Computed values

Q: What does HSE06 on r2SCAN+rVV10 geometries give for polar orthorhombic (Pca21) ZrO$_{2}$ with Nd on 6.25% of the cation sites and compensating vacancies on 1.56% of the O sites ((001) film, equibiaxial strain 0%, one SQS realization (Zr$_{30}$Nd$_{2}$O$_{63}$), lowest unconstrained path found for polarization switching in 32 f.u.) (remark: not checked against measurements)?
A: The ΔE$_{sw}$ (switching barrier) is 19.6 meV per formula unit.

Task: estimate the HSE06 result for a Ti–H defect pair ($\mathrm{Ti_{Hf}}$–$\mathrm{H_{i}}$) in Hf1 O4 Zr1 (No. 7) (polar orthorhombic phase, Hf and Zr in alternate (001) planes, charge -3, spin 1, about C1 symmetry, nucleus: O with 2 Zr at 2.05 to 2.33 Å, 1 H at 2.15 Å, 1 Hf at 2.17 Å and 1 Ti at 2.26 Å, 2.26 Å from the atom with the most spin).
Answer: smallest-magnitude principal value of the ¹⁷O hyperfine tensor 0.99 MHz, ¹⁷O A-tensor eigenvalue of intermediate magnitude 2.08 MHz, oxygen-17 hyperfine interaction tensor eigenvalue farthest from zero 2.58 MHz and core-polarization contribution to the ¹⁷O isotropic hyperfine coupling constant -0.07 MHz

Task: estimate the RPBE//r2SCAN+rVV10 result for the etch step (*NH)2(*O)Si(OH) + HF(g) + NH3(g) → (*NH)2SiF(OH) + *OH + NH3(g) (HF breaking the Si-O back bond, with NH3 as the proton's relay) on amorphous Si2N2O with 1.7 NH2, 3.4 OH and 3.4 NH per nm² (at the Si that starts bonded to O at 1.62, O at 1.66, N at 1.70 and N at 1.73 Å, whose 1.66 Å bond breaks, 1.18 nm² cell) (remark: r2SCAN+rVV10 missed its lab check on barriers; a higher saddle may lie on the way; a proton is already shared or passed in the adsorbed state; its edge-sharing tetrahedra may be unusually reactive; one patch of a glass that a learned potential made; one site of one small amorphous model; the surface is metastable, as it has a lower form).
Answer: E$_{act}$ (adsorbed reactants → TS) 1.63 eV

Q: What does RPBE//r2SCAN+rVV10 give for the reaction HfI3* + F* + HI(g) → HfI4* + HF(g) at the added Hf atom (originally bonded to 6 F) on HfF4(100) with one added HfF4 unit (1.52 nm² cell) (remark: not checked against measurements)?
A: The ligand uptake energy (negative = exothermic) is 0.31 eV.

Q: What does HSE06 give for O-vacancy defect in an a-In-W-O film composition of In:W = 14:1 (atomic) (mean for 5 oxygen sites, each surrounded by 3 In) (remark: a learned potential made the glass; not checked against measurements; the RPA puts such levels lower in energy; single trapped electrons weren't searched, and may be lower in hybrids; some of its traps are shallow in r2SCAN, and may ionise in a larger cell; leaves out sites that trap nothing; at some sites another trap is over 1 eV lower)?
A: The (2+/0) defect level below the bottom of the conduction band is -0.27 eV, the thermodynamic transition level ε(+2/0) measured downwards from the CBM, after any downhill hop in each charge state is -0.63 eV and the E$_{C}$ − ε(+2/0), both charge states at one site is -0.22 eV.

Q: What does HSE06 ΔSCF on r2SCAN geometries give for an Y–H defect pair ($\mathrm{Y_{Sn}}$–$\mathrm{H_{i}}$) in romarchite (SnO) (charge 0, atom: O with 3 Sn at 2.20 to 2.25 Å and 1 Y at 2.22 Å, 2.2 Å from the defect) (remark: such values missed their lab check)?
A: The O 1s core-electron binding energy shift (ΔCEBE) relative to the pristine lattice is 0.05 eV.

Task: estimate the HSE06-D3(BJ) on r2SCAN+rVV10 geometries result for monolayer PtSe2 on a polar monolayer of CuGaP2Se6 (√3×√3 on 1×1 cells, rotated by 30°, the polar layer strained to fit, the polar layer's dipole away from PtSe2, which lies on its side without the Cu) (remark: not checked against measurements).
Answer: electrostatic potential step ΔV (upper minus lower vacuum) -0.489 V

Task: estimate the RPBE on r2SCAN geometries result for Os diffusion by exchange with a vacancy in Al3 Ni2 (No. 164) (substituting for Al, as a complex with a vacant Al site) (remark: not checked against measurements; the host rearranges differently round the pair and the lone vacancy; in the lowest pair an atom of Ni has filled the Al vacancy and left its own site empty).
Answer: solute–vacancy binding enthalpy at 0 K (positive when the pair is bound) 0.23 eV

Q: What does TASK give for V_O + 2 H near the a-Al$_{2}$O$_{3}$/a-SiO$_{2}$ interface (within non-crystalline SiO$_{2}$, 0.5 Å from interface no. 1) (remark: one site in one model; a metastable level in HSE06; the passivant doesn't stay bonded at the defect; a nearby site is lower; a lower state of another sort isn't counted; the same calculation in HSE06 missed its lab check)?
A: The thermodynamic transition level ε(+1/0) relative to the valence band maximum of amorphous Al$_{2}$O$_{3}$ is 0.23 eV.

Task: estimate the harmonic transition-state theory on rev-vdW-DF2 result for the reaction NH2* + O* → NH* + OH* on Si-terminated ZrSi2(021) (axes c < a < b) (remark: this method missed its lab check on barriers).
Answer: log10 of the forward rate constant in s⁻¹ at 200 °C, per site at unit coverages 4.0, log10 of the forward rate constant in s⁻¹ at 300 °C, per site at unit coverages 5.5, log10 of the forward rate constant in s⁻¹ at 400 °C, per site at unit coverages 6.6 and log10 k$_{b}$ (s⁻¹ per site, unit coverages) at 300 °C 9.7

Task: estimate the r2SCAN with HSE06 band edges result for Mg-site Mn ($\mathrm{Mn_{Mg}}$) in rutile MgF$_{2}$ (No. 136) (remark: less sure for a partly filled d or f shell; an unsure finite-size correction; the host's gap may be too narrow; this method missed its lab check).
Answer: (2+/+) defect level above the top of the valence band 1.71 eV and (2+/+) defect level below the bottom of the conduction band 7.76 eV

Q: What does r2SCAN give for a Zn atom (bonded to 4 O; to 5 O without the defect; 3.85 Å from the defect) at an O vacancy (charge 0; the missing O was bonded to 1 Ga and 3 Zn; nearest metals Zn at 1.4 Å, Ga at 1.6 Å, Zn at 2.4 Å, Zn at 2.6 Å and Zn at 3.3 Å) in In-Ga-Zn oxide (amorphous, 1:3:6 metal atomic ratio) (remark: not checked against measurements; a learned potential made the glass; includes a lasting rearrangement of the glass; with the core hole its sign may differ)?
A: The initial-state Zn 1s core-level binding energy shift relative to the Zn average in the defect-free film is -0.15 eV and the ΔE$_{B}$(Zn 1s, initial state) with respect to the same site in the defect-free cell is 0.01 eV.

Task: estimate the harmonic transition-state theory on rev-vdW-DF2 result for the reaction Ru(cymene)(chd)* → Ru(chd)* + cymene* on Ru(0001) precovered with 3.8 NH per nm² (1.59 nm² cell, chd: 1,3-cyclohexadiene, cymene: p-cymene) (remark: this method missed its lab check on clean surfaces' barriers; DFT didn't follow the whole path; the saddle is mainly another motion than the bond's breaking; may be too fast, as any rise to the separated fragments isn't counted).
Answer: log10 of the forward rate constant in s⁻¹ at 200 °C 3.3, log10 of the forward rate constant in s⁻¹ at 300 °C 4.9 and log10 of the forward rate constant in s⁻¹ at 400 °C 6.0

Q: What does PBEsol give for a freestanding 1.1-nm-thick (110)-oriented thin film of Ni (No. 225) (9-atomic-layer-thick film)?
A: The optimized spacing between layers 1 and 2, counted from the top surface is 1.102 angstrom, the optimized spacing between layers 2 and 3, counted from the top surface is 1.259 angstrom and the optimized spacing between layers 3 and 4, counted from the top surface is 1.222 angstrom.

Task: estimate the PBE0-D3(BJ) on r2SCAN+rVV10 geometries result for the reaction Si-O + HBr → Si-Br + H-O of one molecule with one Si-O bond in non-crystalline MgSiO$_{3}$ (at one 1.64 Å bond between the attacked Si (bonded to 4 O) and the leaving O (bonded to 1 Si and 2 Mg, at 116° and 134° to the bond), selected for its low transition state) (remark: a learned potential made the glass; the highest of 2 saddles; a higher saddle may lie on the way).
Answer: theoretical E$_{LUMO}$ − E$_{HOMO}$ at Γ for the TS cell 6.26 eV

Q: What does LDA give for antipolar orthorhombic Pbca ZrO$_{2}$ with a zinc cation fraction of 3.12% and a compensating oxygen-vacancy concentration of 1.56% of O sites (on a (001) polar-phase template at -2% epitaxial strain, in its own energetically favored orientation, one Zr$_{31}$ZnO$_{63}$ quasirandom configuration) (remark: not checked against measurements)?
A: The pseudocubic lattice parameter, shortest axis is 4.913 angstrom, the intermediate axis length of the pseudocubic unit cell is 5.101 angstrom and the largest pseudocubic lattice parameter is 5.212 angstrom.

Q: What does PBEsol give for a single Sn adatom on Nb(110) (remark: the same calculation in r2SCAN+rVV10 missed its lab check on barriers)?
A: The hopping diffusion barrier E$_{hop}$ along the lowest-barrier direction is 0.277 eV.

Task: estimate the r2SCAN+rVV10 result for the etch step (*O)SiF3 + HF(g) → *OH + SiF4(g) (HF breaking the last Si-O back bond, with a neighbouring group of the surface as the proton's relay; once the site has reacted with 2 HF) on amorphous SiO$_{2}$ with a surface concentration of 1.4 free –OH sites/nm² (at the Si atom initially coordinated to three F at 1.56, 1.57 and 1.58 Å and one O at 1.59 Å, breaking the 1.59 Å bond, 1.45 nm² supercell) (remark: this method missed its lab check on barriers; a higher saddle may lie on the way; one patch of a glass that a learned potential made; one site of one small amorphous model; the saddle covers only a later part of the step; the saddle covers only part of the step; the surface is metastable, as it has a lower form).
Answer: E$_{a}$,rev (from adsorbed products) 1.81 eV

Task: estimate the optB86b-vdW on r2SCAN geometries result for vanadium diffusion by exchange with a vacancy in Al1 Ru1 (No. 221) (substituting for Al, as a complex with a vacant Al site) (remark: not checked against measurements; a lower, disordered structure isn't counted; the vacancy wasn't relaxed in its final electronic state; in the lowest pair an atom of Ru has filled the Al vacancy and left its own site empty).
Answer: solute–vacancy binding enthalpy at 0 K (positive when the pair is bound) -0.05 eV

Task: estimate the DD-PBE0 on HSE06 geometries result for Cd on Ga's site next to Mg on Ga's site in zinc-blende GaP (F-43m) (charge -1, spin 1/2, about Cs symmetry, nucleus: P with 3 Ga at 2.33 to 2.35 Å and 1 Cd at 2.52 Å, 3.92 Å from the atom with the most spin).
Answer: net unpaired spin inside the atomic Voronoi polyhedron 0.131 electrons

Task: estimate the transition-state theory with Eckart tunneling on ωB97M-V//ωB97X-D3(BJ) result for the gas-phase protolysis SiCl4 + CH3SH → SiCl3SCH3 + HCl (remark: this method missed its lab check on rates).
Answer: log10 k at 100 °C (high-pressure limit, k in cm³ molecule⁻¹ s⁻¹) -32.6, log10 k at 200 °C (high-pressure limit, k in cm³ molecule⁻¹ s⁻¹) -28.7, log10 k at 300 °C (high-pressure limit, k in cm³ molecule⁻¹ s⁻¹) -26.1 and log10 k at 400 °C (high-pressure limit, k in cm³ molecule⁻¹ s⁻¹) -24.2

Task: estimate the r2SCAN on PBEsol geometries result for randomly placed Al vacancies in Zr4Al3 (P6/mmm) (6.2 per 100 lattice sites, or 14% of the Al sites).
Answer: electronic density of states at the Fermi energy, N(E$_{F}$) 0.58 states/(eV atom)

Task: estimate the HSE06 on r2SCAN geometries result for an extra Sb atom in amorphous sp²-bonded BN (q = 0 e, averaged over the simulation cells) (remark: not checked against measurements; the glass is a bond-switching model; the guest binds to a flaw of the glass in some cells; a lower path may be missing; the glass settles at the lowest site, which raises the barrier; may be too low, as a lower state was found).
Answer: effective migration barrier over 10 Å, measured from the lowest site 4.18 eV

Task: estimate the HSE06 result for O-site B ($\mathrm{B_{O}}$) in O4 Si1 Zr1 (No. 141).
Answer: r$_{min}$(B–O), charge state q = +1 1.57 angstrom, distance of the B atom from the lattice site, charge +1 1.30 angstrom, r$_{min}$(B–Si), charge state q = -1 1.84 angstrom, distance of the B atom from the lattice site, charge -1 0.16 angstrom, r$_{min}$(B–Si), charge state q = -2 1.81 angstrom and distance of the B atom from the lattice site, charge -2 0.11 angstrom

Task: estimate the r2SCAN+rVV10 result for the reaction Zn* + 2 F* + TMEDA(g) → ZnF2(TMEDA)(g) (TMEDA = tetramethylethylenediamine) at the added Zn atom (originally bonded to 5 F) on ZnF$_{2}$(110) carrying one additional ZnF$_{2}$ formula unit (1.65 nm² surface cell) (remark: not checked against measurements).
Answer: overall reaction energy, normalised to the number of atoms removed 0.62 eV

Task: estimate the HSE06 result for $\mathrm{Ti_{i}}$ diffusion in zircon-type HfSiO$_{4}$ (path: the lowest for long-range travel along one line, charge +4) (remark: depends on the cell's size; a rival form or path lies close; not checked against measurements).
Answer: ΔP$_{min}$, lowest principal value of the transition-state elastic dipole tensor less the orientational average of the ground-state one (P > 0 for expansion) -5.3 eV, intermediate principal value of the saddle-point elastic dipole tensor relative to the orientation-averaged ground state (positive = expansive) -4.7 eV and ΔP$_{max}$, largest principal elastic dipole of the transition state after subtracting the orientation-averaged ground-state dipole (positive for dilatation of the crystal) 9.1 eV

Q: What does harmonic transition-state theory on r2SCAN+rVV10//rev-vdW-DF2 give for the CH$_{3}$CH$_{2}$OH* → CH$_{2}$CH$_{2}$OH* + H* step on the (111) facet of Ir precovered with 1.9 hfac per nm² (1.61 nm² cell, hfac: hexafluoroacetylacetonate) (remark: the same calculation in rev-vdW-DF2 missed its lab check on clean surfaces' barriers)?
A: The log10 of the forward rate constant in s⁻¹ at 200 °C is 6.9, the log10 of the forward rate constant in s⁻¹ at 300 °C is 7.9, the log10 of the forward rate constant in s⁻¹ at 400 °C is 8.6 and the log10 k$_{b}$ (s⁻¹ per site, unit coverages) at 300 °C is 6.6.

Q: What does r2SCAN give for Cl_Si at the coincidence interface of Pnma NiSi(010) and WC-type TaN(0001) terminated by Ta (area per solute 1.42 nm², supercell with 5:19 surface cells, rotation angle 7.4°, in-plane strains in TaN of 3.5% and -3%) (remark: this method missed its lab check; an idealized interface, with no sites tried inside the TaN; the host has moments that may be an artifact; the conductor would break within itself first)?
A: The Rice-Wang embrittlement energy per solute atom, signed negative for embrittlers and positive for cohesion enhancers, solute ending up on the NiSi fracture surface is -2.96 eV and the solute-induced change in the work of separation per unit area, with the solute left on the NiSi fracture surface is -0.33 J m⁻².

Task: estimate the BEEF-vdW on rev-vdW-DF2 geometries result for an ordered monolayer of the phosphonic acid C12H11O3P (R-PO(OH)2 → RPO3H* + H*, R = biphenyl-4-yl, H* on a surface anion) on clean GaN(10$\bar{1}$0) (coverage 3.04 molecules nm⁻², 1 per surface cell) (remark: not checked against measurements; protons moved, so the layer isn't quite the equation's product).
Answer: reaction energy per molecule relative to the uncoated surface and gas-phase molecules (negative = favorable) -5.35 eV

Task: estimate the rev-vdW-DF2 result for PtSSe on HfS$_{2}$ with the S plane at the interface (S-Pt-Se upward), AbC AbC stacking (bottom-up stacking notation, uppercase anions, strained into a commensurate 1×1 cell) (remark: not checked against measurements).
Answer: valence-band maximum (VBM) vs. vacuum above the slab -5.541 eV and CB edge position vs. top vacuum level -4.795 eV

Q: What does r2SCAN give for N migration by the vacancy mechanism in wurtzite BeO (P63mc) (path: the lowest for long-range travel within one plane, on O's site, paired with a vacancy of O, charge -1) (remark: a rival form or path lies close; not checked against measurements)?
A: The ΔV$_{m}$ (> 0 if the migration barrier rises under compression) is 4.6 Å3, the dE_m/dε for in-plane biaxial strain, (001) plane (ε > 0 in tension) is -140 meV/%, the smallest signed change in migration barrier per unit tensile strain over all orientations, uniaxial stress along [100] is -83 meV/% and the upper limit over orientations of the slope of hopping barrier versus tensile strain, uniaxial loading along [100] is 9 meV/%.

Q: What does r2SCAN ΔSCF on r2SCAN+rVV10 geometries give for a C atom (in C2H6Al; bonded to 3 H and Al; C-Al 1.95 Å) of the adsorbed product of the step AlMe3 → AlMe2* + Me* on clean rutile TiO$_{2}$(110) (at a coverage of 0.87/nm²) (remark: not checked against measurements; the product may have lower forms)?
A: The C 1s core-level shift with respect to C bound to 3 H and Al in gaseous TMA is -1.04 eV, the initial-state C 1s CLS (ref.: C bonded to 3 H and Al in gas-phase TMA, AlMe3) is 0.14 eV and the C 1s CLS final-state contribution (ref. C bonded to 3 H and Al, gaseous TMA) is -1.18 eV.